{"compound": "P4/mmm NbRu (110)/Fm-3m Cu (111)", "method": "r²SCAN+rVV10", "ideal work of separation (W_sep) [J/m2]": 3.87, "shortest interatomic distance across the interface [Å]": 2.53, "work function difference (film minus the substrate) [eV]": -0.420}
{"compound": "F-43m BeTe (111)B/P6_3/mmc SrIn2P2 (0001)", "method": "r²SCAN+rVV10", "ideal work of separation (W_sep) [J/m2]": 0.852, "shortest interatomic distance across the interface [Å]": 2.15, "interfacial dipole [eV]": 0.425}
{"compound": "P4/mmm NbRu (101)/P-6m2 WC (11-20)", "method": "r²SCAN+rVV10", "ideal work of separation (W_sep) [J/m2]": 5.04, "shortest interatomic distance across the interface [Å]": 2.05, "work function difference (film minus the substrate) [eV]": -0.324}
{"compound": "P6/mmm SrPd5 (0001)/P6/mmm LaZn5 (0001)", "method": "r²SCAN+rVV10", "ideal work of separation (W_sep) [J/m2]": 4.30, "shortest interatomic distance across the interface [Å]": 2.57, "work function difference (film minus the substrate) [eV]": 1.31}
{"compound": "I4_1/amd TiO2 (112)/P2_1/c La2Si2O7 (011)", "method": "r²SCAN+rVV10", "ideal work of separation (W_sep) [J/m2]": 0.490, "shortest interatomic distance across the interface [Å]": 2.54, "interfacial dipole [eV]": 1.46}
{"compound": "Fm-3m Al(100) on R-3 CaSnF6(01-12)", "method": "r²SCAN+rVV10", "remark": "this method failed a lab check: work of separation", "ideal work of separation (W_sep) [J/m2]": 0.275}
{"compound": "R-3m Sb2Te3 (0001)/Fm-3m Rb2TeCl6 (111)", "method": "r²SCAN+rVV10", "ideal work of separation (W_sep) [J/m2]": 0.225, "shortest interatomic distance across the interface [Å]": 3.69, "interfacial dipole [eV]": 0.128}
{"compound": "Cd (0001) in contact with TaN-terminated TaN (0001) (ε-TaN type)", "method": "r²SCAN+rVV10", "separation work [J/m2]": 1.25, "adhesion work (no more than twice the surface energy of the metal) [J/m2]": 0.919, "Young contact angle θY [°]": 0, "equilibrium interfacial distance d0 [Å]": 2.56}
{"compound": "Pm-3m Ba3SnO(110) on Pmc21 ScAlN2(110) [wurtzite (10-10)]", "method": "r²SCAN+rVV10", "remark": "this method failed a lab check: work of separation", "ideal work of separation (W_sep) [J/m2]": 1.20}
{"compound": "Pm-3n Nb3Te (110)/F-43m ScNiSb (110)", "method": "r²SCAN+rVV10", "remark": "this method failed a lab check: work of separation", "ideal work of separation (W_sep) [J/m2]": 3.17}
{"compound": "Fm-3m Ni (100)/P-42_1c Pd4Se (001), lattice match 2", "method": "r²SCAN+rVV10", "ideal work of separation (W_sep) [J/m2]": 3.92, "shortest interatomic distance across the interface [Å]": 2.48, "work function difference (film minus the substrate) [eV]": 0.419}
{"compound": "Fm-3m K2SiF6 (111)/P6_3/mmc MoTe2 (0001)", "method": "r²SCAN+rVV10", "ideal work of separation (W_sep) [J/m2]": 0.216, "shortest interatomic distance across the interface [Å]": 3.46, "interfacial dipole [eV]": -0.420}
{"compound": "P31c Si3N4(10-10) on Pnma LaFeO3(100)", "method": "r²SCAN+rVV10", "ideal work of separation (W_sep) [J/m2]": 3.39, "shortest interatomic distance across the interface [Å]": 1.65, "interfacial dipole [eV]": 3.12}
{"compound": "Fm-3m Co2MnGe (111)/P6_3/mmc YSF (0001)", "method": "r²SCAN+rVV10", "remark": "this method failed a lab check: work of separation", "ideal work of separation (W_sep) [J/m2]": 1.01}
{"compound": "Im-3m Na (100)/Fm-3m YSb (100)", "method": "r²SCAN+rVV10", "ideal work of separation (W_sep) [J/m2]": 0.570, "shortest interatomic distance across the interface [Å]": 3.05, "work function difference (film minus the substrate) [eV]": -1.40}
{"compound": "Fm-3m Ag (110)/C2/m MgMoO4 (110)", "method": "r²SCAN+rVV10", "remark": "this method failed a lab check: work of separation", "ideal work of separation (W_sep) [J/m2]": 0.520}